MgO (space group Fm-3m, #225), defect pair of Li on the Mg site and Ti on the Mg site, charge +1, atom: Li with 6 O at 2.06 to 2.25 Å, part of the defect by r²SCAN -> Bader charge of Li (ground state) 0.86 e
Nb4N3 (space group I4/mmm), Li migration by the vacancy mechanism, on Nb's site, paired with a vacancy of Nb by r²SCAN -> Bader charge of Li (at the transition state) 0.88 e, magnetic moment of Li (at the transition state) 0 μB, relaxation volume (at the transition state) -4.3 Å³, shortest Li-N distance (at the transition state) 2.08 Å, shortest Li-Nb distance (at the transition state) 2.68 Å
monoclinic Ga2O3, defect pair of Al on the Ga site and Li on the Ga site, charge -2, on the Ga site with 6 O at 1.94 to 2.07 Å, atom: Li with 6 O at 1.97 to 2.29 Å, part of the defect by r²SCAN -> Bader charge of Li (ground state) 0.87 e
Mo3Al (space group Pm-3n, #223), Li diffusion via vacancies, on the Mo sublattice, in a pair with one Mo vacancy by r²SCAN -> Bader charge of Li (in the lowest state) 0.84 e, magnetic moment of Li (in the lowest state) 0 μB, relaxation volume (in the lowest state) -3.2 Å³, shortest Li-Al distance (in the lowest state) 2.64 Å, shortest Li-Mo distance (in the lowest state) 2.72 Å
wurtzite GaN (space group P63mc), Ge on Ga's site next to Li on Ga's site, charge -1, atom: Li with 4 N at 2.01 to 2.09 Å, part of the defect by r²SCAN -> Bader charge of Li (ground state) 0.83 e
ScAl (space group Pm-3m, #221), Li diffusion via vacancies, on the Al sublattice, in a pair with one Al vacancy by r²SCAN -> Bader charge of Li (at the transition state) 0.82 e, magnetic moment of Li (at the transition state) 0 μB, relaxation volume (at the transition state) 10.9 Å³, shortest Li-Sc distance (at the transition state) 2.86 Å, shortest Li-Al distance (at the transition state) 3.16 Å
RhSi (space group Pnma), interstitial Li by r²SCAN -> Bader charge of Li 0.79 e, magnetic moment of Li 0 μB, relaxation volume 7.9 Å³, shortest Li-Si distance 2.14 Å, shortest Li-Rh distance 2.33 Å